Simulation summary

- tetragonal CaZrRh₂ (P4/mmm): DFT-r2SCAN imaginary dielectric function ε2 (interband only) at 0.5 eV 79, imaginary dielectric function ε2 (interband only) at 0.75 eV 54, imaginary dielectric function ε2 (interband only) at 1 eV 35, imaginary dielectric function ε2 (interband only) at 1.25 eV 21, imaginary dielectric function ε2 (interband only) at 1.5 eV 17, imaginary dielectric function ε2 (interband only) at 2 eV 12
- tetragonal ScPd₆Bi (P4/mmm): DFT-r2SCAN imaginary dielectric function ε2 (interband only) at 3 eV 16, imaginary dielectric function ε2 (interband only) at 5 eV 7.3
- LaSc3 (Imm2): DFT-r2SCAN imaginary dielectric function ε2 (interband only) at 0.5 eV 99, imaginary dielectric function ε2 (interband only) at 0.75 eV 65, imaginary dielectric function ε2 (interband only) at 1 eV 42, imaginary dielectric function ε2 (interband only) at 1.25 eV 35, imaginary dielectric function ε2 (interband only) at 1.5 eV 27, imaginary dielectric function ε2 (interband only) at 2 eV 22
- orthorhombic Mg₃Au₂Ga₂ (Cmmm): DFT-r2SCAN imaginary dielectric function ε2 (interband only) at 0.5 eV 112, imaginary dielectric function ε2 (interband only) at 0.75 eV 71, imaginary dielectric function ε2 (interband only) at 1 eV 35, imaginary dielectric function ε2 (interband only) at 1.25 eV 24, imaginary dielectric function ε2 (interband only) at 1.5 eV 17, imaginary dielectric function ε2 (interband only) at 2 eV 14
- Pd5HgP (P4/mmm): DFT-r2SCAN imaginary dielectric function ε2 (interband only) at 0.5 eV 31, imaginary dielectric function ε2 (interband only) at 0.75 eV 38, imaginary dielectric function ε2 (interband only) at 1 eV 33, imaginary dielectric function ε2 (interband only) at 1.25 eV 29, imaginary dielectric function ε2 (interband only) at 1.5 eV 28, imaginary dielectric function ε2 (interband only) at 2 eV 21
- CaAu2Sn3 (C2/m): DFT-r2SCAN imaginary dielectric function ε2 (interband only) at 0.5 eV 72, imaginary dielectric function ε2 (interband only) at 0.75 eV 65, imaginary dielectric function ε2 (interband only) at 1 eV 46, imaginary dielectric function ε2 (interband only) at 1.25 eV 34, imaginary dielectric function ε2 (interband only) at 1.5 eV 28, imaginary dielectric function ε2 (interband only) at 2 eV 24
- hexagonal Ca₃Mg₂Pt₃ (P6₃/mcm): DFT-r2SCAN imaginary dielectric function ε2 (interband only) at 3 eV 7.9, imaginary dielectric function ε2 (interband only) at 5 eV 4.3
- La2Pd6P (R-3m): DFT-r2SCAN imaginary dielectric function ε2 (interband only) at 3 eV 13, imaginary dielectric function ε2 (interband only) at 5 eV 8.8
- hexagonal PrPdHg (P6̄2m): DFT-r2SCAN imaginary dielectric function ε2 (interband only) at 0.5 eV 91, imaginary dielectric function ε2 (interband only) at 0.75 eV 58, imaginary dielectric function ε2 (interband only) at 1 eV 33, imaginary dielectric function ε2 (interband only) at 1.25 eV 20, imaginary dielectric function ε2 (interband only) at 1.5 eV 16, imaginary dielectric function ε2 (interband only) at 2 eV 15
- tetragonal LaMg₉Pd₂ (I4₁/amd): DFT-r2SCAN imaginary dielectric function ε2 (interband only) at 0.5 eV 120, imaginary dielectric function ε2 (interband only) at 0.75 eV 57, imaginary dielectric function ε2 (interband only) at 1 eV 44, imaginary dielectric function ε2 (interband only) at 1.25 eV 31, imaginary dielectric function ε2 (interband only) at 1.5 eV 26, imaginary dielectric function ε2 (interband only) at 2 eV 13
- rhombohedral SrAlF₆ (R3̄m): DFT-r2SCAN imaginary dielectric function ε2 (interband only) at 0.5 eV 8.4, imaginary dielectric function ε2 (interband only) at 0.75 eV 4.2, imaginary dielectric function ε2 (interband only) at 1 eV 2.1, imaginary dielectric function ε2 (interband only) at 1.25 eV 1.6, imaginary dielectric function ε2 (interband only) at 1.5 eV 0.80, imaginary dielectric function ε2 (interband only) at 2 eV 0.49
- orthorhombic Mg₅In₆Al (Immm): DFT-r2SCAN imaginary dielectric function ε2 (interband only) at 3 eV 5.9, imaginary dielectric function ε2 (interband only) at 5 eV 1.1
- cubic Na₃AgIn₂ (Fd3̄m): DFT-r2SCAN imaginary dielectric function ε2 (interband only) at 3 eV 8.5, imaginary dielectric function ε2 (interband only) at 5 eV 2.0
- monoclinic Hf₅S₈ (C2/m): DFT-r2SCAN imaginary dielectric function ε2 (interband only) at 0.5 eV 17, imaginary dielectric function ε2 (interband only) at 0.75 eV 16, imaginary dielectric function ε2 (interband only) at 1 eV 12, imaginary dielectric function ε2 (interband only) at 1.25 eV 13, imaginary dielectric function ε2 (interband only) at 1.5 eV 9.5, imaginary dielectric function ε2 (interband only) at 2 eV 3.7
- tetragonal LaScCu₂As₄ (P4mm): DFT-r2SCAN imaginary dielectric function ε2 (interband only) at 0.5 eV 40, imaginary dielectric function ε2 (interband only) at 0.75 eV 19, imaginary dielectric function ε2 (interband only) at 1 eV 14, imaginary dielectric function ε2 (interband only) at 1.25 eV 14, imaginary dielectric function ε2 (interband only) at 1.5 eV 15, imaginary dielectric function ε2 (interband only) at 2 eV 14
- Y3Pt2Ge4 (C2/m): DFT-r2SCAN imaginary dielectric function ε2 (interband only) at 3 eV 10, imaginary dielectric function ε2 (interband only) at 5 eV 9.8
- Sc6NbTe2 (P-62m): DFT-r2SCAN imaginary dielectric function ε2 (interband only) at 3 eV 12, imaginary dielectric function ε2 (interband only) at 5 eV 8.4
- tetragonal TiV₃Fe₄ (P4/mmm): DFT-r2SCAN imaginary dielectric function ε2 (interband only) at 3 eV 22, imaginary dielectric function ε2 (interband only) at 5 eV 9.4
- triclinic Ta₆S (P1̄): DFT-r2SCAN imaginary dielectric function ε2 (interband only) at 3 eV 18, imaginary dielectric function ε2 (interband only) at 5 eV 11
- orthorhombic SrCu₅In₂ (Immm): DFT-r2SCAN imaginary dielectric function ε2 (interband only) at 0.5 eV 85, imaginary dielectric function ε2 (interband only) at 0.75 eV 59, imaginary dielectric function ε2 (interband only) at 1 eV 48, imaginary dielectric function ε2 (interband only) at 1.25 eV 32, imaginary dielectric function ε2 (interband only) at 1.5 eV 20, imaginary dielectric function ε2 (interband only) at 2 eV 9.7
- Sr3Cu4Al2 (C2/m): DFT-r2SCAN imaginary dielectric function ε2 (interband only) at 0.5 eV 78, imaginary dielectric function ε2 (interband only) at 0.75 eV 46, imaginary dielectric function ε2 (interband only) at 1 eV 33, imaginary dielectric function ε2 (interband only) at 1.25 eV 27, imaginary dielectric function ε2 (interband only) at 1.5 eV 19, imaginary dielectric function ε2 (interband only) at 2 eV 10
- cubic AsTe (Fm3̄m): r2SCAN+rVV10 imaginary dielectric function ε2 (interband only) at 0.5 eV 73, imaginary dielectric function ε2 (interband only) at 0.75 eV 73, imaginary dielectric function ε2 (interband only) at 1 eV 49, imaginary dielectric function ε2 (interband only) at 1.25 eV 16, imaginary dielectric function ε2 (interband only) at 1.5 eV 8.2, imaginary dielectric function ε2 (interband only) at 2 eV 4.9
- Sr2InGa4Al3 (P-4m2): DFT-r2SCAN imaginary dielectric function ε2 (interband only) at 3 eV 22, imaginary dielectric function ε2 (interband only) at 5 eV 4.3
- orthorhombic ErIrGa (Pnma): DFT-r2SCAN imaginary dielectric function ε2 (interband only) at 3 eV 17, imaginary dielectric function ε2 (interband only) at 5 eV 7.7